A Ti_Si-C_i pair in 4H-carborundum (4H polytype, charge 0, on the Si site with 4 C at 1.88 to 1.89 Å and the C site with 4 Si at 1.89 Å, atom: C with 3 Si at 1.83 Å and 1 Ti at 2.06 Å, 2.1 Å from the defect) was studied in r2SCAN ΔSCF (remark: such values missed their lab check), where its C 1s BE shift referenced to the same crystallographic site in the pristine host equals -1.04 eV, its C 1s core-level shift with respect to the site-averaged pristine bulk value equals -1.07 eV, its C 1s BE shift due to initial-state effects, relative to the same lattice site in the pristine bulk equals -0.94 eV and its final-state relaxation contribution to the C 1s BE shift from the perfect-lattice value at the same site equals -0.10 eV.
Within r2SCAN+rVV10, the reaction Si-O + CH3OH → Si-OCH3 + H-O of one molecule with one Si-O bond in amorphous SiO2 (OH/Si = 1/6, modeled as Si36O75H6) (at one 1.61 Å bond picked as typical, with the attacked Si bonded to 4 O, and the leaving O to 2 Si at an angle of 156° to the bond, at the transition state) (remark: the glass is a bond-switching model) is found to have a net Bader charge of the silicon atom under attack of 3.26 e, a net atomic charge of the leaving O from Bader analysis of -1.53 e, an AIM charge on the oxygen atom from the reactant molecule of -1.33 e and a transferred-H Bader charge of 0.64 e.
Within PBE0-D3(BJ)/SMD//B3LYP-D4 with 12 explicit outer waters, the aqueous complex-formation reaction Pb(C2H4NO2)(H2O)3⁺ + C2H4NO2⁻ = Pb(C2H4NO2)2⁰ + 3 H2O (ligand, in any protonation state: glycinate) (remark: the same calculation in ωB97M-V/SMD missed its lab check; the method's mean absolute error on like measurements is 3.3 log units) is found to have a log stability constant (log₁₀ K) at 25 °C of 4.0.
An O atom (bonded to 1 In and 3 Zn; 3.71 Å from the defect) at an O vacancy with one H 2.1 Å away (charge -1; as H on metal; the missing O was bonded to 2 In and 2 Zn; the metals nearest to the vacant site are Zn at 1.7 Å, In at 2.0 Å, Zn at 2.3 Å, In at 2.6 Å and Zn at 2.6 Å) in amorphous In-Zn oxide (In:Zn = 1:3) was studied in r²SCAN (remark: such values missed their lab check; a learned potential made the glass; it may ionize in a larger cell; metals trap two of the electrons, and in HSE06 such forms are almost never as stable as charge +1), where its ¹⁷O C_Q equals -2.94 MHz and its electric field gradient asymmetry parameter equals 0.35.
the gas-phase dissociative ionization e⁻ + MgH(NEt2) → MgH⁺ + NEt2 + 2 e⁻ was studied in r2SCAN-D4//ωB97X-D3(BJ) (remark: not checked against measurements), where its reaction threshold energy from thermochemistry at 0 K equals 9.88 eV.
Si–Si scission by aqueous HF/H3O⁺ in SiF3-SiH3 (Si cluster model) (3 further explicit waters, etchant at 1 mol/L, its parts already together, associative path) was studied in ωB97M-V/C-PCM//B3LYP-D4 (remark: this method missed its lab check; the change with temperature is unreliable), where its log10 of the reaction rate per bond in 1/s from the Eyring equation at 80 °C with the preassociated etchant complex at 1 M equals -12.9.
Within r²SCAN, a Lu_Hf-S_O pair in monoclinic hafnium dioxide [#14] (charge +1, on the O site with 3 Hf at 2.04 to 2.14 Å) (remark: such values missed their lab check) is found to have an initial-state O 1s core-level binding-energy shift relative to the perfect crystal (single atom 3.2 Å from the defect center, highest value among 3 inequivalent sites at that distance) of 0.33 eV, an O 1s binding energy shift relative to defect-free bulk in the initial-state approximation (single atom 3.3 Å from the defect centre) of 0.44 eV, an O 1s binding energy shift relative to defect-free bulk in the initial-state approximation (single atom 3.4 Å from the defect centre) of 0.16 eV, an O 1s binding energy shift relative to defect-free bulk in the initial-state approximation (single atom 3.7 Å from the defect centre) of 0.14 eV, an O 1s binding energy shift relative to defect-free bulk in the initial-state approximation (single atom 3.8 Å from the defect centre) of 0.10 eV and an O 1s binding energy shift relative to defect-free bulk in the initial-state approximation (single atom 4.2 Å from the defect centre) of 0.33 eV.
Within rev-vdW-DF2, the dissociation of adsorbed CH3CH2OH into adsorbed CH2CH2OH and H on PF3-precovered Ru(0001) (2.9 PF3 per nm²) (1.02 nm² cell) (remark: this method missed its lab check on clean surfaces' barriers) is found to have a transition-state energy relative to the adsorbed reactant of 0.61 eV, a reverse activation energy relative to the separately adsorbed products of 0.79 eV and a ΔEa,app (covered − clean), with gas-phase reference states of -0.16 eV.
Within rev-vdW-DF2, Hf(NH2)(HF)F3 on the Hf/N-terminated (100) surface of HfN (remark: some starts fell apart, so it may be short-lived) is found to have a Bader net charge Q_ads of -0.65 e, a work function change upon adsorption at one adsorbate per 1.03 nm² of -0.07 eV and a highest harmonic vibrational frequency of the adsorbate of 3428 1/cm.
Within r2SCAN+rVV10, the reaction Si-O + H2S → Si-SH + H-O of one molecule with one Si-O bond in fluorine-doped silicate glass (SiOF) with 7 at% F (Si36F8O68 supercell) (at one 1.62 Å bond picked for a low transition state, with the attacked Si bonded to 1 F and 3 O, and the leaving O to 2 Si at an angle of 122° to the bond) (remark: this method missed its lab check on reaction energies; the glass is a bond-switching model) is found to have a change in Gibbs free energy on reaction at 1 bar per gaseous species and 25 °C of 1.24 eV, a change in Gibbs free energy on reaction at 1 bar per gaseous species and 400 °C of 1.84 eV and a change in Gibbs free energy on reaction at 1 bar per gaseous species and 900 °C of 2.59 eV.
the reaction Ir(C2H4)2(Cp)* → Ir(cyclo[CCHCHCHCH])(C2H4)2* + H* on Ir(111) precovered with 1.9 (Cp) per nm² (1.61 nm² cell) was studied in rev-vdW-DF2 (remark: this method missed its lab check on clean surfaces' barriers; the layer has a lower arrangement that the search missed; the barrier may be too high, as the path starts above the reactants' lowest state; any barrier to entering the layer is left out), where its transition-state energy referenced to the vapour-phase reactant equals -0.58 eV.
the gas-phase insertion pathway from Ta(CH3)3Cl2 + SiCl2 to Ta(SiCl2CH3)(CH3)2Cl2 was studied in PW6B95-D3(BJ)//ωB97X-D3(BJ) (remark: the same calculation in ωB97M-V missed its lab check on transition metals' reaction enthalpies), where its ΔHr(T = 298 K) equals -170.0 kJ mol⁻¹.
A Hg_Al center in wurtzite aluminium nitride (charge +1, spin 1, about Cs symmetry, nucleus: Al with 4 N at 1.87 to 1.90 Å, 3.84 Å from the atom with the most spin, mean of 2 alike) was studied in PBEsol on HSE06 geometries (remark: the isotropic part lacks core polarization), where its ²⁷Al Fermi contact coupling A_iso equals -2.24 MHz and its b(²⁷Al) = (A∥ − A_iso)/2 equals 0.66 MHz.
Within rev-vdW-DF2, the band of the antisymmetric deformation of SiH3 bonded to O (mixed with the bend of OH bonded to Ga and In; the higher in wavenumber of 2 such; one mode per cell) at the reacting site after the step O-H* + SiH3(NiPr2) → O-SiH3* + HNiPr2 on amorphous InGaZnO4 with a surface OH density of 6.9 nm⁻² (1.2 nm² cell) (remark: not checked against measurements; one small patch, and a learned potential made the glass; the product may have lower forms) is found to have an IR band intensity per simulation cell (electric field along the surface normal) of 0.0 km/mol.
Within transition-state theory on PBEsol, an isolated Zr adatom at a close-packed step edge of V(110) (remark: the same calculation in r2SCAN+rVV10 missed its lab check on barriers; only a scale, as the barrier is under 3 kT) is found to have a Γ_hop per path on the terrace at 250 °C of 1.9e+11 s⁻¹ and a Γ_hop per path on the terrace at 400 °C of 3.3e+11 s⁻¹.
Hf(CH3O)(CH3) on Si-terminated HfSi(210) (b < c < a setting) was studied in rev-vdW-DF2, where its intra-adsorbate C–O bond length equals 1.43 Å.
Within PBE0-D3(BJ)/SMD//B3LYP-D4 with no outer waters, the aqueous equilibrium [VO(H2O)5]²⁺ + C6H5O7³⁻ ⇌ [VO(C6H5O7)(H2O)2]⁻ + 3 H2O (ligand, in any protonation state: citrate) (remark: the same calculation in ωB97M-V/SMD missed its lab check; the method's mean absolute error on like measurements is 10.0 log units) is found to have a log stability constant (log₁₀ K) at 25 °C of 32.1.
Within DD-PBE0 on HSE06 geometries, a Hf_La-Zr_La pair in hexagonal lanthanum(III) oxide [#164] (charge +1, spin 1/2, about Cs symmetry) (remark: this charge is never the stable one) is found to have a N↑ − N↓ summed over all Hf atoms of 0.01 electrons, a N↑ − N↓ summed over all La atoms of 0.37 electrons, a N↑ − N↓ summed over all O atoms of 0.45 electrons and a N↑ − N↓ summed over all Zr atoms of 0.18 electrons.
Within RPBE//rev-vdW-DF2, the reaction CO* → C* + O* on Si-terminated Mo3Si(110) precovered with 3.0 CO per nm² (1.35 nm² cell) is found to have a transition-state energy relative to the adsorbed reactant of 2.04 eV, a reverse activation energy relative to the separately adsorbed products of 1.25 eV and a ΔEa,app (covered − clean), with gas-phase reference states of -0.20 eV.
Ca on Mg's site in MgZn3Se4 [P-43m] (an ordered alloy, with the pure elements as reservoirs) was studied in HSE (remark: not checked against measurements), where its E_form (EF at midgap) equals -0.45 eV, its ground-state defect charge for EF − EV = Eg/2 equals 0.00 e and its E_form at the VBM (q = 0) equals -0.45 eV.
a lone Cu adatom on the Mg-alloyed Ta(110) surface, with Mg in 25% of top-layer sites was studied in transition-state theory on RPBE with r2SCAN+rVV10's prefactor (remark: not checked against measurements; the added element's arrangement is assumed; the prefactor is assumed, and may be tenfold off), where its site-exchange rate per path with a top-layer atom, 25 °C equals 3e-05 s⁻¹, its site-exchange rate per path with a top-layer atom, 100 °C equals 0.077 s⁻¹, its site-exchange rate per path with a top-layer atom, 250 °C equals 590 s⁻¹ and its site-exchange rate per path with a top-layer atom, 400 °C equals 84000 s⁻¹.
Bi on B's site in cubic BAs [F-43m] (net spin 0 μB at charge +2 and 1 μB at charge +1) was studied in HSE, where its (+2/+1) charge transition level above the VBM equals 0.63 eV and its (+2/+1) charge transition level below the CBM equals 1.19 eV.
Within HSE06 on r2SCAN geometries, a Zn atom (bonded to 5 O; 3.84 Å from the defect) at an O vacancy with one H 2.0 Å away (charge -1; as H on metal; the missing O was bonded to 1 In and 2 Ga; the metals nearest to the vacant site are Ga at 1.5 Å, In at 1.6 Å, Ga at 2.3 Å, Ga at 3.3 Å and Zn at 3.6 Å) in amorphous indium gallium zinc oxide with an atomic ratio of In:Ga:Zn = 1:4:1 (remark: such values missed their lab check; a learned potential made the glass; metals trap two of the electrons, and in HSE06 such forms are almost never as stable as charge +1) is found to have a C_Q(⁶⁷Zn) of -17.0 MHz.
Within HSE06 on r2SCAN geometries, an O atom (bonded to 3 Ga at 1.83 to 1.99 Å) in amorphous Ga2O3 (defect-free, quenched sample 7) (remark: such values missed their lab check; a learned potential made the glass) is found to have a ¹⁷O C_Q of 6.21 MHz.